We ran PBEsol on a (11-20) slab of MgZn2P2 (magnesium zinc phosphide) (~8 Å thick, indexed on the ordered crystal's axes, outermost Zn replaced by Cu) and found that its D(E) averaged from about 0.2 eV below to about 0.2 eV above EF is 0.403 states/eV per atom. When intermetallic La2Rh2Au(100) (P4/mbm, #127) (3.7 Å thick film) is calculated with r2SCAN+D3(BJ), the D(E) averaged from about 0.2 eV below to about 0.2 eV above EF is 0.632 states/eV per atom. We ran r2SCAN on the (010) surface of USi (Pnma) (7.0 Å film) and found that its D(E) averaged from about 0.2 eV below to about 0.2 eV above EF is 1.174 states/eV per atom, its electron spin polarization in an energy window around EF is 22.06 % and its highest spin magnetic moment among all atomic sites is 1.904 μB. When the (100) surface of Nb2Co2In (P4/mbm) (3.5 Å film) is calculated with MS0, the D(E) averaged from about 0.2 eV below to about 0.2 eV above EF is 0.977 states/eV per atom, the electron spin polarization in an energy window around EF is 41.54 % and the highest spin magnetic moment among all atomic sites is 1.660 μB. When the (100) surface of Hf2MoZn2 (Cmmm) (7.3 Å film) is calculated with r2SCAN+SOC (remark: doubtful), the D(E) averaged from about 0.2 eV below to about 0.2 eV above EF is 1.005 states/eV per atom. We ran r2SCAN on the (110) surface of MnCo4 (I4/m) (11.6 Å film) and found that its D(E) averaged from about 0.2 eV below to about 0.2 eV above EF is 0.728 states/eV per atom, its electron spin polarization in an energy window around EF is -58.99 % and its highest spin magnetic moment among all atomic sites is 3.566 μB. We ran PBEsol on the (11-20) surface of Sc2BiS (R-3m) (5.7 Å film) and found that its D(E) averaged from about 0.2 eV below to about 0.2 eV above EF is 0.557 states/eV per atom. When the (11-20) surface of Ti2GeN (R-3m) (6.0 Å film) is calculated with PBEsol, the D(E) averaged from about 0.2 eV below to about 0.2 eV above EF is 0.618 states/eV per atom. When intermetallic Pt3In (I4/mmm, #139) is calculated with PBEsol, the D(E) averaged from about 0.2 eV below to about 0.2 eV above EF is 0.884 states/eV per atom and the mean Fermi speed is 3.357 10⁵ m/s. We ran PBEsol on intermetallic MnCo(100) (Pmma, #51) (5.8 Å thick film) (remark: doubtful) and found that its D(E) averaged from about 0.2 eV below to about 0.2 eV above EF is 1.327 states/eV per atom, its electron spin polarization in an energy window around EF is 12.10 % and its highest spin magnetic moment among all atomic sites is 1.918 μB. We ran r2SCAN on intermetallic TiMo6 (Fmmm, #69) and found that its D(E) averaged from about 0.2 eV below to about 0.2 eV above EF is 0.670 states/eV per atom. When intermetallic AgAl3(110) (P4/nmm, #129) (10.2 Å thick film) is calculated with HLE17, the D(E) averaged from about 0.2 eV below to about 0.2 eV above EF is 0.475 states/eV per atom. We ran r2SCAN on intermetallic MnAuZn2(100) (I-4m2, #119) (6.0 Å thick film) and found that its D(E) averaged from about 0.2 eV below to about 0.2 eV above EF is 0.472 states/eV per atom and its highest spin magnetic moment among all atomic sites is 4.397 μB. When GaGe2Bi (I-42d) is calculated with r2SCAN+SOC, the D(E) averaged from about 0.2 eV below to about 0.2 eV above EF is 0.073 states/eV per atom. We ran AM05 on tantalum monoxide (Pm-3m, #221) and found that its D(E) averaged from about 0.2 eV below to about 0.2 eV above EF is 0.305 states/eV per atom. When intermetallic MnNi5(010) (Cmmm, #65) (15.7 Å thick film) is calculated with HSEsol, the D(E) averaged from about 0.2 eV below to about 0.2 eV above EF is 0.288 states/eV per atom, the electron spin polarization in an energy window around EF is -21.79 % and the highest spin magnetic moment among all atomic sites is 3.831 μB. We ran HSE12 on the (10-10) surface of Sc2HfB6 (P6/mmm) (14.1 Å film) and found that its D(E) averaged from about 0.2 eV below to about 0.2 eV above EF is 0.197 states/eV per atom. When a (010)-oriented surface of NbVSb4 (niobium vanadium antimonide) (Cm, #8) (3.6 Å thick film) is calculated with vdW-DF2, the D(E) averaged from about 0.2 eV below to about 0.2 eV above EF is 0.764 states/eV per atom, the electron spin polarization in an energy window around EF is 19.50 % and the highest spin magnetic moment among all atomic sites is 2.003 μB. We ran r2SCAN on the (10-11) surface of Y3Co2 (P-3m1) (9.8 Å film) and found that its D(E) averaged from about 0.2 eV below to about 0.2 eV above EF is 0.752 states/eV per atom. When a (101) slab of intermetallic BaPt4Al4 (~8 Å thick, indexed on the ordered crystal's axes, outermost Al replaced by Ga) is calculated with LDA, the D(E) averaged from about 0.2 eV below to about 0.2 eV above EF is 0.414 states/eV per atom. We ran rVV10 on a nanosheet of NbAsSe5 (P2_1/m, #11) (layer count 2) (remark: doubtful) and found that its D(E) averaged from about 0.2 eV below to about 0.2 eV above EF is 0.362 states/eV per atom. When intermetallic AgCu5Zn4(101) (P4/mmm, #123) (5.7 Å thick film) is calculated with LDA (remark: doubtful: the k-mesh, or the interpolation on it, may be too coarse), the D(E) averaged from about 0.2 eV below to about 0.2 eV above EF is 0.348 states/eV per atom. We ran HSE06 on a (111) slab of Pd2Ni6N (palladium nickel nitride) (~8 Å thick, indexed on the ordered crystal's axes, outermost Ni replaced by Cu) and found that its D(E) averaged from about 0.2 eV below to about 0.2 eV above EF is 0.322 states/eV per atom, its electron spin polarization in an energy window around EF is -40.30 % and its highest spin magnetic moment among all atomic sites is 0.998 μB. When the (101) surface of SrNi4Sn2 (I4/mcm) (10.9 Å film) is calculated with PBEsol, the D(E) averaged from about 0.2 eV below to about 0.2 eV above EF is 0.750 states/eV per atom.